intermetallic Hf2Ni(101) surface (space group I4/mcm), d_slab = 10.0 Å
functional: HSE06
near-Fermi-level density of states (DOS, window half-width ≈ 0.2 eV): 0.678 states/eV per atom

intermetallic TiTcCoSn(110) surface (space group F-43m), d_slab = 6.5 Å
functional: AM05
near-Fermi-level density of states (DOS, window half-width ≈ 0.2 eV): 1.024 states/eV per atom

Ir8Pt (space group I4/mmm), (101) surface, 10.4 Å film
functional: PBEsol
near-Fermi-level density of states (DOS, window half-width ≈ 0.2 eV): 1.189 states/eV per atom

ordered Ba0.5Sr0.5(10-10) surface (space group P-3m1), d_slab = 11.0 Å
functional: r2SCAN+SOC
remark: doubtful
near-Fermi-level density of states (DOS, window half-width ≈ 0.2 eV): 1.716 states/eV per atom

tin arsenide (SnAs), film with its surfaces parallel to the (110) planes, ~12 Å thick, outermost Sn replaced by Si
functional: r2SCAN
remark: doubtful
near-Fermi-level density of states (DOS, window half-width ≈ 0.2 eV): 0.350 states/eV per atom

intermetallic Fe4Co5(100) surface (space group I4/mmm), d_slab = 8.4 Å
functional: r2SCAN
near-Fermi-level density of states (DOS, window half-width ≈ 0.2 eV): 0.547 states/eV per atom
spin polarization near the Fermi level: -53.64 %
max. atomic spin moment m_s: 3.218 μB

ScNb2B4 (space group Immm), (010) surface, 5.0 Å film
functional: PBEsol
near-Fermi-level density of states (DOS, window half-width ≈ 0.2 eV): 0.798 states/eV per atom

intermetallic Sc3Au2Ga4(001) surface (space group C2/m), d_slab = 21.9 Å
functional: PBEsol
near-Fermi-level density of states (DOS, window half-width ≈ 0.2 eV): 0.498 states/eV per atom

intermetallic Sc5MnCu4 (space group P4/mmm)
functional: HSE06
near-Fermi-level density of states (DOS, window half-width ≈ 0.2 eV): 0.566 states/eV per atom
spin polarization near the Fermi level: -6.91 %
max. atomic spin moment m_s: 3.926 μB

Ti4GeC2Bi(11-20) surface (space group P-6m2), d_slab = 7.9 Å
functional: HSE06
remark: doubtful
near-Fermi-level density of states (DOS, window half-width ≈ 0.2 eV): 0.375 states/eV per atom

rhodium cobalt phosphide (RhCoP) (space group P4/nmm), (100) facet, d_slab = 3.5 Å
functional: HSE06
near-Fermi-level density of states (DOS, window half-width ≈ 0.2 eV): 0.277 states/eV per atom
spin polarization near the Fermi level: 20.80 %
max. atomic spin moment m_s: 1.591 μB

intermetallic Ta5NbMo6(001) surface (space group Immm), d_slab = 20.3 Å
functional: PBEsol
near-Fermi-level density of states (DOS, window half-width ≈ 0.2 eV): 0.732 states/eV per atom